Simulation summary

With PBE+D3(BJ), we obtain for Cd₂SSe (P4̄m2, #115) (strained +3.6% in shear between [100] and [001]) an elastic strain energy of 2.352 meV per atom and a shear stress τ of 0.782 GPa.

With PBE+D3(BJ), we obtain for PdTe (R3̄m, #166) a volumetric mass density of 8.843 g/cm³, a mean nearest-neighbor separation of 2.612 Å, an a of 4.003 Å, a unit cell dimension c of 19.00 Å and a mean Pd-site bond distance (CN = 6) of 2.652 Å. In experiments on PdTe (kotulskite, nickeline type, P63/mmc), the density is 9.18 g/cm³.

Calculations on Cr2Fe2Ni (Fmm2) with PET-OMat-S (machine-learned potential) yield a Voigt–Reuss–Hill shear modulus of 61.31 GPa and a Young's modulus (Voigt–Reuss–Hill average) of 164.8 GPa.

Calculations on beta-Si₃N₄ with GFN1-xTB (tight binding) yield a conduction-band effective mass of 1.26 m0. Experiment gives Si3N4 (amorphous) an electron mass of 0.5 m_e (film, approximate value).

Calculations on GaAl₃N₄ (Pm, #6) (ε_[100] = -3%, uniaxial) with DFT-PBE yield a hole conductivity effective mass (directional harmonic mean) of 0.645 m0, an elastic strain energy of 10.02 meV per atom and a uniaxial stress (tension positive) of -9.421 GPa.

With DFT-r2SCAN, we obtain for TaTiWMo (Pmmn, #59) (ε_[100] = +1.5%, uniaxial) a volume per atom of 16.5 Å3/atom.

With DFT-HSE06, we obtain for Na₅Cl₄Br (R3̄m, #166) (+2.4% (0001) biaxial strain) a calculated bandgap of 5.61 eV.

Calculations on Sn4SiC3 (Pmm2) (at 1.5 GPa) with r2SCAN+rVV10 yield a density of states within about 0.2 eV of the Fermi energy of 0.322 states/eV per atom.

With PET-OMAD-S (machine-learned potential), we obtain for In₄GaBP₆ (Cm, #8) a volume per atom of 21.8 Å3/atom.

Calculations on Co₂NiPt (I4/mmm, #139) (lattice fixed to that of Co₂NiCu) with LDA (VWN) yield a density of states within about 0.2 eV of the Fermi energy of 1.076 states/eV per atom, a mean Fermi velocity ⟨vF⟩ of 3.142 10⁵ m/s, a degree of spin polarisation around EF of -50.66 % and a maximum local spin moment of 1.592 Bohr magnetons.

Calculations on ZrTe₂ (P6₃/mmc, #194) with PBE+D3(BJ) yield a density of states within about 0.4 eV of the Fermi energy of 0.492 states/eV per atom and an E − E(Cmce) of 95.35 meV per atom.

Calculations on Mg₂Cd₂SeTe₃ (Fmm2, #42) (biaxially strained by +2.4% in the (001) plane, cell otherwise fixed) with DFT-PBEsol yield a lowest zone-centre optic mode frequency (negative when imaginary) of 46.03 1/cm.

With PET-OMat-S (machine-learned potential), we obtain for Ni₃Ag₃Al₂ (R3m, #160) (at 20 gigapascals) a volume per atom of 12.6 Å3/atom.

With DFT-PBE, we obtain for TaVO₄ (Cmmm, #65) a first-shell Ta bond distance (max.) of 2.011 Å.

With PET-OMAD-S (machine-learned potential), we obtain for KSrBr₃ (P4/mbm, #127) a Voigt–Reuss–Hill shear modulus of 7.44 GPa, a Young's modulus (Voigt–Reuss–Hill average) of 19.80 GPa, a C11 of 25.02 GPa, a C12 of 20.29 GPa, a C13 of 7.91 GPa and a C33 of 54.78 GPa.

Calculations on PdNi (R3̄m, #166) with DFT (LDA) yield a magnetic moment of 0.50 μB per atom.